DFT results

FrScTe$_2$ in P6$_3$/mmc, No. 194 | MS0 | effective mass of electrons: 0.60 m_0
ordered ZnIn$_{0.5}$Ga$_{1.5}$O$_4$ in R$\bar{3}$m, No. 166 | PBEsol | effective mass of electrons: 0.22 m_0
BeHg$_3$S$_4$ in I$\bar{4}$2m, No. 121 | HLE16 | effective mass of electrons: 0.19 m_0
KSnH in P2$_1$/m, No. 11 | TASK | effective mass of electrons: 0.21 m_0
triclinic AgAlSnTeS₃ in P1, no. 1 | PBEsol | effective mass of electrons: 0.21 m_0
Hf$_2$NiS$_4$ in Cm, No. 8 | r2SCAN (remark: doubtful: the gap is so narrow that the bands may be inverted) | effective mass of electrons: 0.71 m_0
K2MgSnS4 in I-42m | LDA | effective mass of electrons: 0.33 m_0
AgHg$_2$I$_5$ in P1, No. 1 | r2SCAN | effective mass of electrons: 0.40 m_0
ordered GeS$_{0.4}$Se$_{0.4}$Te$_{0.2}$ in R3m, No. 160 | HSE06 | effective mass of electrons: 0.24 m_0
Na$_2$HgBr$_2$Cl$_2$ in Cmmm, No. 65 | LDA | effective mass of electrons: 0.31 m_0
PtSiS$_3$ in C2/m, No. 12 | HSE06 | effective mass of electrons: 0.54 m_0
Zr$_2$PtS$_6$ in P$\bar{3}$m1, No. 164 | TASK | effective mass of electrons: 0.67 m_0